Calculated properties

When Ag2 Cu2 O3 (space group I4₁/amd, no. 141) (at p = 3 GPa) is calculated with PBEsol+DMFT, the largest lasting moment of a d shell in the paramagnet is 0.821 μB and the largest instantaneous moment of a d shell is 0.936 μB.